- YScInN3 (Cmmm), neutral Y vacancy defect (site 2 of 2), 24-atom cell: GGA-PBEsol computed energy gap between occupied and unoccupied states 0.000 eV
- AuAg(11-20) surface (P-6m2), 8.7 Å film: GGA-PBE surface energy γ 0.9 J/m2